First-principles data

Compound	Symmetry	Method	Result
Na3Ce2ZrSe6	C2/m	r2SCAN+rVV10	m_h* along b 2.3 m_e; m_h* at 15° from [101] 5.1 m_e; m_h* at 15° from [10−1] 27 m_e
Ag2KSb2	C2/m	r2SCAN+rVV10	Im ε_inter at ħω = 3 eV 7.6; Im ε_inter at ħω = 5 eV 7.2
Pt3DyB	P4mm	DFT-r2SCAN	first-neighbor distance r(Pt–B) 2.05 Å; first-neighbor distance r(Dy–Pt) 2.86 Å
WRb2ClF6	P1	r2SCAN+U	electron effective mass at 5° from the b axis 16 m_e; electron effective mass in a direction tilted 8 degrees from the a axis 26 m_e